| Formula | Symmetry | System | Functional | Remark | Result |
|---|---|---|---|---|---|
| gas-phase reaction Ru(CH2CHCHCH2)(PhEt) → Ru(CH2CHCHCH2) + PhEt | - | PhEt: ethylbenzene | a collision-limit estimate on PBE0-D3(BJ) with Lindemann falloff | not checked against measurements | upper bound on the rate constant as log10(k/s⁻¹), 300 °C, 100 Pa N2 -7.5 |
| Ga dangling bond (backed by three As) with added H near the interface of Al2O3 on In0.5Ga0.5As(110) | - | 0.8 Å into the In0.5Ga0.5As from interface 2, the lower (110) face of In0.5Ga0.5As against Al2O3 | HSE06 hybrid DFT | one site in one model; a lower structure may be missing; not checked against measurements | detachment energy of hydrogen as a free atom, with the charge state staying at 0 3.03 eV; binding energy (BE) relative to gas-phase atomic H (EF − E_VBM = 0 in In0.5Ga0.5As, positive means bound) 1.81 eV; binding energy with respect to free atomic hydrogen for a mid-gap Fermi level in In0.5Ga0.5As (positive means favourable) 2.07 eV; E_bind(H) (isolated-atom reference, exothermic positive, EF = E_CBM of In0.5Ga0.5As) 2.33 eV |
| the gas-phase dissociative electron attachment e⁻ + Ta(NEt)Cl3 → Ta(NEt)Cl2⁻ + Cl | - | - | B2GP-PLYP-D3(BJ)//ωB97X-D3(BJ) | not checked against measurements | thermodynamic threshold energy at 0 K 3.55 eV |
| Mo in place of one Si atom 1.4 Å below the Si-terminated NiSi2(111) surface | - | - | rev-vdW-DF2 | this method missed its lab check on pure metals | formation energy of substitutional Mo on the Si site (referenced to the elemental solids) 1.30 eV; segregation energy relative to the equivalent site 4.6 Å below the surface (negative if this site is favored) 0.46 eV |
| Al-terminated NiAl(100) with one Ni atom 4.3 Å below the surface replaced by O | - | O relaxes off the site | rev-vdW-DF2 | - | h_O above the clean-surface top atomic plane -2.88 angstrom; O off-centering distance 1.43 angstrom; shortest d(O–Al) 1.93 angstrom; shortest d(O–Ni) 2.25 angstrom; Bader net atomic charge Q(O) -1.75 e; largest host-lattice atomic displacement u_max 0.85 angstrom |
| amorphous 2:1:1 indium-gallium-zinc oxide | - | O atom (bonded to 1 In, 2 Ga and 1 Zn; 2.05 Å from the defect) at interstitial H (charge -1; as a hydroxyl; nearest metals Ga at 2.4 Å, Zn at 2.6 Å, Ga at 2.6 Å, Ga at 2.6 Å and In at 2.9 Å) | LAK on r²SCAN geometries | such values missed their lab check; a learned potential made the glass; the structure isn't a minimum in HSE06; metals trap two of the electrons, and in HSE06 such forms are almost never as stable as charge +1; includes a lasting rearrangement of the glass; the sign means little, as η is near 1 | ¹⁷O quadrupolar coupling constant C_Q 2.01 MHz |
| an isolated pair of neutral Ni and Ge atoms | - | lowest electronic state found, relative to the separate atoms | scalar-relativistic Hartree-Fock | not checked against measurements | V(r = 1.2 Å) 39.33 eV; V(r = 1.3 Å) 24.98 eV; V(r = 1.4 Å) 16.13 eV; V(r = 1.5 Å) 10.55 eV; V(r = 1.6 Å) 6.981 eV; V(r = 1.8 Å) 3.202 eV |
| rutile TiO2 supercell (8 formula units) containing 2 oxygen vacancies and 2 Mg substituting for Ti | - | lowest arrangement found, stress-free, space group P1, the ideal rutile cell's axes a ≤ b, single domain at 0 K and fixed strain | r²SCAN+rVV10 with PBEsol's Born charges and ε∞ | this method missed its lab check; the rutile cell is probably only metastable; undoped rutile TiO2 comes out much too soft | avg. static dielectric constant κ 23.1; static dielectric tensor component εaa 24.8; b-axis static dielectric constant 25.6; static dielectric constant along c 19.1 |
| amorphous 1:3:2 indium-gallium-zinc oxide | - | H atom (neighbours Ga at 1.60 Å (which has 3 O), Zn at 1.85 Å (3 O); nearest O at 2.64 and 2.65 Å) at an O vacancy holding two H (charge +1; as one H on metal and a hydroxyl; the missing O was bonded to 2 Ga and 2 Zn; nearest metals Zn at 1.7 Å, Ga at 1.9 Å, Ga at 2.3 Å, Zn at 2.5 Å and Ga at 3.4 Å) | r2SCAN meta-GGA | a learned potential made the glass; it may ionize in a larger cell; this form is never the stable one in HSE06 | integrated s spin density within the atom's PAW sphere 0.011 electrons |
| isolated neutral Rb–Sb atom pair | - | lowest electronic state found, relative to the separate atoms | scalar-relativistic LDA | not checked against measurements | V(r = 1.3 Å) 72.64 eV; V(r = 1.4 Å) 49.96 eV; V(r = 1.5 Å) 34.27 eV; V(r = 1.6 Å) 23.43 eV; V(r = 1.8 Å) 10.80 eV; V(r = 2 Å) 4.804 eV |
| monoclinic Al8Mo3 | C2/m | randomly distributed Mo_Al substitutional defects, 6.1 per 100 lattice sites, or 8% of the Al sites | r²SCAN on PBEsol geometries | - | electronic density of states at the Fermi energy, N(EF) 0.29 states/(eV atom) |
| gas-phase dissociation MoCp(allyl)(CO) → MoCp(CO) + allyl | - | - | ωB97M-V//ωB97X-D3(BJ) | not checked against measurements; a ground state's spin is unsure | D_0 3.42 eV |
| amorphous 3:1:1 indium-gallium-zinc oxide | - | O atom (bonded to 2 In, 1 Ga and 1 Zn; 3.83 Å from the defect) at interstitial H (charge -1; as a hydroxyl; nearest metals In at 2.5 Å, Zn at 2.7 Å, In at 2.7 Å, In at 2.8 Å and Zn at 3.1 Å) | r2SCAN meta-GGA | such values missed their lab check; a learned potential made the glass; it may ionize in a larger cell; metals trap two of the electrons, and in HSE06 such forms are almost never as stable as charge +1 | ¹⁷O quadrupolar coupling constant C_Q -2.08 MHz; quadrupole asymmetry parameter η 0.84 |
| Al(EtCp)(CH3)2 adsorbed on Al/Ir-terminated IrAl(110) | - | - | optB88-vdW//rev-vdW-DF2 | the same calculation in rev-vdW-DF2 missed its lab check | chemisorption or physisorption energy (negative if bound) -2.86 eV; formation energy referenced to solid Al and gas-phase CH4 and H2 5.14 eV |
| tetragonal (P42/nmc) HfO2 with Ce on 25% of the cation sites | - | stress-free, one quasi-random Hf24Ce8O64 cell | DFT-LDA | the same calculation in r2SCAN+rVV10 missed its lab check; the cell is held, and may deform if free; linear only in small fields; functionals disagree widely | direction-averaged clamped-strain static permittivity 48.4; smallest principal component of the clamped static dielectric tensor 25.5; second-largest principal static permittivity at constant strain 50.6; highest principal component of the static clamped-strain permittivity 69.1 |
| a-Zr2Al2O7 | - | reaction Al-O + NH3 → Al-NH2 + H-O of one molecule with one Al-O bond, at one 1.78 Å bond picked as typical, with the attacked Al bonded to 5 O, and the leaving O to 2 Al and 1 Zr at angles of 95° and 136° to the bond | r²SCAN+rVV10 | a learned potential made the glass; other bonds change too; includes a lasting rearrangement of the glass | ΔZPE of the pre-reaction complex (vs. free molecule + bare glass) 0.20 eV |
| a-SiO2 with an OH site density of 4.1 sites/nm² | - | WF6 adsorbed on a full inhibitor layer of acetic acid (bound by AcOH + OH* → C2H3O2* + H2O; 3.4 per nm²), 1.45 nm² cell | r²SCAN+rVV10 | not checked against measurements; one patch of a glass that a learned potential made; the slab has a lower form | molecular E_ads, negative for exothermic adsorption -0.45 eV |
| Ag_i in amorphous TaB2 | - | relaxed from the largest voids, mean over sites | r2SCAN meta-GGA | a learned potential made the glass | Ag Bader charge in the transition state for the lowest-barrier migration hop -0.23 e; volume assigned to silver by Bader partitioning at the transition state of the lowest-activation-energy hop 15.2 Å3; Ag magmom at the transition state of the easiest hop 0.0 μB; first-neighbor distance of Ag at the saddle of the hop with the lowest activation energy 2.14 angstrom |
| a-TiO2 with an OH site density of 4.1 sites/nm² | - | reaction SiMe3(NMe2) → SiMe3* + NMe2* (SiMe3(NMe2) = (dimethylamino)trimethylsilane), 1.46 nm² cell | ωB97M-V//r²SCAN+rVV10 | not checked against measurements; one patch of a glass that a learned potential made | annealed-surface reaction energy, separated reactants to adsorbed products -1.28 eV |
| cubic CoSi2 | Fm-3m | fluorite-type structure, under a constant hydrostatic pressure of 8 GPa, in tension along [111], other stresses relaxed, stress and strain counted from the hydrostatic state | DFT (PBEsol) | past the first instability in r2SCAN | tensile stress (true) at 25% extension 37.3 GPa; tensile stress (true) at 27.5% extension 39.1 GPa; tensile stress (true) at 30% extension 39.4 GPa; tensile stress (true) at 32.5% extension 38.7 GPa; tensile stress (true) at 35% extension 36.9 GPa |
| bare (001) surface of C54-TiSi2 | - | surface Si atom (bonded to Ti, and to 2 O of the adsorbate; 0.7 Å above the adsorbate-free surface's top heavy atom) beside reacted RuO4 (split into O3Ru (on Si and Ti) and O (on Si and Ti)), coverage 0.64 per nm² | r²SCAN on r²SCAN+rVV10 geometries | the thin slab distorts; the surface is metastable, as it has a lower form; other products may be lower | initial-state Bader charge of Si (no core hole) 1.21 e; QTAIM charge of Si in the presence of the core hole, including the hole's charge 0.96 e |
| a-ZrO2 | - | one N2 molecule, at one cell's bottleneck, in a ring of 6 Zr and 6 O atoms, centred 1.32 Å from the nearest atom of the undisturbed glass, closest contact N to O 2.09 Å | r²SCAN on r²SCAN+rVV10 geometries | not checked against measurements; a learned potential made the glass; bonds of the glass change; for the intact gas, which may also react with the glass; a lower path may be missing | gas permeation barrier, taken as the maximum insertion energy along the easiest path through the glass with respect to the free gas 5.72 eV; migration barrier from the lowest-energy site to the highest saddle point on the most favorable path through the glass 4.26 eV |
| monoclinic (P21/c) ZrO2 with Y on 6.25% of the cation sites, Ga on 6.25% of the cation sites and compensating vacancies on 3.12% of the O sites | - | stress-free, one quasi-random Zr28Y2Ga2O62 cell | r²SCAN+rVV10 | not checked against measurements | computed band gap (counting any defect levels) 4.14 eV |
| wz-AlN:Mg,Ta with 25% Mg and 12.5% Ta as percentages of all cation sites | - | stress-free, one quasi-random Al30Mg12Ta6N48 cell | DFT-LDA | not checked against measurements | lattice constant a 3.201 angstrom; c lattice parameter 5.003 angstrom |
| Si(100)-(2×1), with one H on each dimer atom | - | C atom (in C11H21O2; bonded to 4 C; one of 2 alike) of reacted 2,2,6,6-tetramethyl-3,5-heptanedione (enol) (turned into C11H21O2 (with H from the slab, on Si)), coverage 0.42 per nm² | PBEsol ΔSCF on r²SCAN+rVV10 geometries | not checked against measurements; other products may be lower | core-level C 1s binding-energy shift (relative to C bonded to 4 C in gaseous Hthd, 1.53, 1.53, 1.54 and 1.54 Å from its heavy neighbours) -1.21 eV |
| bare W(110) surface | - | reaction [C5H13O2Si]* + Mo(CO)6 → [C5H13O2Si]Mo(CO)5* + CO at a full inhibitor layer of trimethoxy(propyl)silane (bound by Si(nPr)(OMe)3 → SiC5H13O2* + CH2O* + ½ H2; 2.0 per nm²), 1.48 nm² cell, gas at 10 Pa | transition-state theory on optB88-vdW//r²SCAN+rVV10 | not checked against measurements; an unconfirmed saddle; with estimated vibrations | log10[k(250 °C)/s⁻¹] for the adsorbed precursor state reacting -5.3 |
| amorphous 1:1:2 indium-gallium-zinc oxide | - | O atom (bonded to 2 In and 1 Ga; 3.55 Å from the defect) at an O vacancy (charge +2; the missing O was bonded to 1 In, 1 Ga and 2 Zn; nearest metals Zn at 2.4 Å, In at 2.4 Å, Zn at 2.6 Å, Ga at 2.8 Å and Ga at 3.6 Å) | LAK on r²SCAN geometries | such values missed their lab check; a learned potential made the glass; includes a lasting rearrangement of the glass | ¹⁷O quadrupolar coupling constant C_Q 4.65 MHz |
| amorphous 1:3:6 indium-gallium-zinc oxide | - | Zn atom (bonded to 4 O; 2.89 Å from the defect) at an O vacancy holding two H (charge 0; as two H on metals; the missing O was bonded to 1 In, 1 Ga and 1 Zn; nearest metals Ga at 2.2 Å, Zn at 2.2 Å, In at 2.3 Å, Zn at 3.3 Å and Zn at 3.5 Å) | r2SCAN meta-GGA | not checked against measurements; a learned potential made the glass; with the core hole its sign may differ | initial-state Zn 1s core-level binding energy shift relative to the Zn average in the defect-free film -0.64 eV; defect-induced initial-state shift in the Zn 1s binding energy of the same atom 0.09 eV |
| conversion of [Zn(H2O)6]²⁺ to the neutral complex [Zn(C4H2O4)(H2O)5] in aqueous solution by uptake of C4H2O4²⁻ and loss of H2O | - | ligand, in any protonation state: maleate | ωB97M-V/SMD//B3LYP-D4 with 12 explicit outer waters | this method missed its lab check; the method's mean absolute error on like measurements is 1.8 log units | log10 of the stability constant at 25 °C 5.9; standard Gibbs free energy of reaction at 25 °C -33.9 kJ mol⁻¹ |
| single Mo atom on freestanding monolayer 1H-WS2 with one W and three adjacent S atoms removed from the upper face | - | - | HSE06+rVV10 on r²SCAN+rVV10 geometries | the same calculation in r2SCAN+rVV10 missed its lab check; the top is a crossing of two electronic states | transition-state energy for penetration relative to the free atom -6.57 eV; energy change from an adatom on the pristine sheet to the transition state for crossing the sheet -5.77 eV |
| conversion of SiF2(OSiH3)2 and H2SO4 to SiF2(OSiH3)(OS(O)2(OH)) and SiH3(OH) in aqueous medium | - | undissociated molecules at 1 mol/L in pure water, no explicit solvent | r²SCAN-D4/SMD//B3LYP-D4 | checked against only a few measurements | Gibbs free energy change for the reaction at 25 °C 41.6 kJ mol⁻¹ |
| adsorbed NHNH on ε-TaN(10-11) (N termination) | - | - | RPBE//rev-vdW-DF2 | the same calculation in rev-vdW-DF2 missed its lab check | chemisorption or physisorption energy (negative if bound) -3.59 eV; formation energy (reference species: NH3(g), H2(g)) -0.34 eV |